Simulation summary

gaseous Te(OH)2 (name: dihydroxotellurium) was studied in ωB97X-D3(BJ), where its Te-O distance (center to ligand) equals 1.945 Å and its O-Te-O angle equals 98 degrees.